First-principles data

| crystal | system | functional | remark | result |
|---|---|---|---|---|
| Al-substituted 3C-SiC (F-43m, 1.56% of the Si sublattice, dopant concentration 7.6×10²⁰ cm⁻³) | periodically doped with neutral impurities, r2SCAN cell parameters from before doping, excluding SOC | TASK on r2SCAN geometries | not checked against measurements | Fermi level depth below the valence band maximum (undoped host, rigid-band approximation, same hole concentration) 0.100 eV; Fermi-level density of states N(E_F) for the same number of holes in rigid host bands 1e+22 per eV per cm³ |
| Nb-doped 2H-MoSe2 (P63/mmc) with 2% of Mo sites substituted (3.2×10²⁰ cm⁻³) | layered bulk, periodic dopants (q = 0), undoped r2SCAN+rVV10 cell, w/o SOC | TASK on r2SCAN+rVV10 geometries | not checked against measurements | Fermi level depth below the valence band maximum (undoped host, rigid-band approximation, same hole concentration) 0.190 eV; Fermi-level density of states N(E_F) for the same number of holes in rigid host bands 2.6e+21 per eV per cm³ |
| 2H-MoS2 (P63/mmc) with V on 12.5% of the Mo sites (2.3×10²¹ cm⁻³) | bulk layered crystal, periodic array of neutral dopants, at the undoped r2SCAN+rVV10 lattice, no spin-orbit coupling | LAK on r2SCAN+rVV10 geometries | not checked against measurements | Fermi level depth below the valence band maximum (undoped host, rigid-band approximation, same hole concentration) 0.719 eV; Fermi-level density of states N(E_F) for the same number of holes in rigid host bands 8e+21 per eV per cm³ |
| InP (F-43m) at a substitutional C doping level of 3.1×10²⁰ cm⁻³ (P-site dopant fraction x = 1.56%) | ordered doping with neutral centers, lattice parameters constrained to undoped r2SCAN+rVV10 values, excluding spin-orbit coupling | DFT-r2SCAN | not checked against measurements | Fermi level depth below the valence band maximum (undoped host, rigid-band approximation, same hole concentration) 0.112 eV; Fermi-level density of states N(E_F) for the same number of holes in rigid host bands 4.2e+21 per eV per cm³ |
| 3C-SiC (space group F-43m) doped with 3.0×10²¹ cm⁻³ Al occupying 6.25% of the Si sites | periodically doped with neutral impurities, r2SCAN cell parameters from before doping, excluding SOC | HSE06 on r2SCAN geometries | not checked against measurements | distance of E_F below the VB edge (undoped host, equal number of holes, jellium countercharge) 0.294 eV |
| 2H-MoSe2 (space group P63/mmc) doped with 2.0×10²¹ cm⁻³ vanadium occupying 12.5% of the molybdenum sites | layered bulk, periodic dopants (q = 0), undoped r2SCAN+rVV10 cell, w/o SOC | LAK on r2SCAN+rVV10 geometries | not checked against measurements; the sampled k-points may miss some valleys | distance of E_F below the VB edge (undoped host, equal number of holes, jellium countercharge) 0.471 eV |
| Nb-doped 2H-MoS2 (P63/mmc) with 2% of Mo sites substituted (3.7×10²⁰ cm⁻³) | layered bulk, periodic dopants (q = 0), undoped r2SCAN+rVV10 cell, w/o SOC | TASK on r2SCAN+rVV10 geometries | not checked against measurements | distance of E_F below the VB edge (undoped host, equal number of holes, jellium countercharge) 0.252 eV |
| GaN:Zn (P6₃mc) with [Zn] = 9.2×10²⁰ cm⁻³ (2.08% of Ga sites) | periodically doped with neutral impurities, r2SCAN cell parameters from before doping, excluding SOC | LAK on r2SCAN geometries | not checked against measurements | distance of E_F below the VB edge (undoped host, equal number of holes, jellium countercharge) 0.133 eV |